Q: What does HISS give for the (100) surface of CsBi2F7 (Cmmm) (7.3 Å film)?
A: The ionisation energy is 7.78 eV.

Q: What does HSE03 give for neutral interstitial He (He<sub>i</sub>) in orthorhombic ZrWGe (#62) (simulation box of 24 atoms)?
A: The density of states within about 0.4 eV of the Fermi energy is 0.354 states/eV per atom.

Task: estimate the r²SCAN+D3(BJ)-ATM+SOC result for the (010) surface of La6GeTe3S2 (C2/m) (12.9 Å film).
Answer: E<sub>vac</sub> − E<sub>F</sub> 2.44 eV

Task: estimate the SG4 result for a (0001) film of Ir3Rh (about 11 Å thick).
Answer: E<sub>vac</sub> − E<sub>F</sub> 5.49 eV

Task: estimate the PET-OMat-S (machine-learned potential) result for an I substitutional on Br (I<sub>Br</sub>) in tetragonal Cs<sub>2</sub>SnBr<sub>2</sub>Cl<sub>4</sub> (#139) (substituted fraction x = 1/8).
Answer: energy of substitution 0.60 eV

Task: estimate the r2SCAN result for the (0001) surface of Cu3In2 (P-3m1) (5.4 Å film) (remark: doubtful).
Answer: density of states within about 0.2 eV of the Fermi energy 0.412 states/eV per atom

Task: estimate the r2SCAN result for tetragonal ordered TiTa<sub>0.5</sub>Nb<sub>0.5</sub>C<sub>2</sub> (#99).
Answer: E<sub>form</sub> -0.92 eV per atom

Task: estimate the r2SCAN result for the tetragonal RhCo<sub>2</sub>Ni (100) surface (#139) (3.6 Å thin film).
Answer: spin polarization ratio near the Fermi energy -47.68 % and largest atomic spin magnetic moment 2.140 μB

Q: What does HSE06 give for a slab model of the (001) surface of Cu<sub>2</sub>Al (~11 Å thick, outermost Al replaced by Sn)?
A: The E<sub>vac</sub> − E<sub>F</sub> is 4.52 eV.

Task: estimate the HSE06 result for the hexagonal TaFeGe (11-20) surface (#186) (8.1 Å thin film).
Answer: E<sub>vac</sub> − E<sub>F</sub> 4.51 eV

Task: estimate the LDA result for cubic LaYAgZn (#216) (remark: doubtful: it includes the strain energy of another functional's geometry).
Answer: E<sub>form</sub> -0.24 eV per atom

Q: What does r2SCAN give for Br substituting for Te in Cs3RbTe2 (P-4m2) (1 in 8) (remark: doubtful: the moment doesn't fit the electron count, so bands are partly filled on this k-mesh)?
A: The cell spin magnetic moment is 0.750 μB and the largest atomic spin magnetic moment is 0.024 μB.

Task: estimate the RS-DDH result for a neutral Si-site vacancy (V<sub>Si</sub>) (site 2 of 2) in monoclinic ordered Sn<sub>0.25</sub>Ge<sub>0.25</sub>Si<sub>0.5</sub>O<sub>2</sub> (#3) (simulation box of 24 atoms) (remark: doubtful).
Answer: computed width of the largest electronic gap close to E<sub>F</sub> 2.966 eV

Task: estimate the PET-OMat-S (machine-learned potential) result for a neutral Au-site vacancy (V<sub>Au</sub>) (site 5 of 5) in tetragonal PdAu<sub>12</sub>Ag<sub>3</sub> (#123) (32-atom cell, μ<sub>i</sub> = μ<sub>i</sub>(pure element)).
Answer: defect formation enthalpy ΔH<sub>f</sub> 0.53 eV

Task: estimate the LDA result for a Se substitutional on Al (Se<sub>Al</sub>) in zinc-blende aluminum phosphide (#216) (substituted fraction x = 1/27) (remark: doubtful).
Answer: cell spin magnetic moment 0.250 μB and largest atomic spin magnetic moment 0.035 μB

Q: What does OFR2 give for an Al substitutional on Nb (Al<sub>Nb</sub>) (7-fold site) in tetragonal Nb<sub>5</sub>Te<sub>4</sub> (#87) (Al doping level: 20%)?
A: The density of states within about 0.4 eV of the Fermi energy is 0.544 states/eV per atom.